InTaTe₄ (No. 13)
functional: MS-B86bl
density of states within about 0.4 eV of the Fermi level: 0.457 states/eV per atom

rock salt vanadium carbide, under +3.38% shear between [110] and [001]
functional: HSE06
lowest optical phonon at the zone centre (negative if imaginary): 553.2 cm⁻¹

CsMgZnBO₃Br₂ (No. 146)
functional: vdW-DF-cx
remark: doubtful
hole mass (harmonic mean over directions): 2.357 m_e

InSiTe₃ (No. 162)
functional: HSE06+D3
theoretical smallest direct gap: 1.316 eV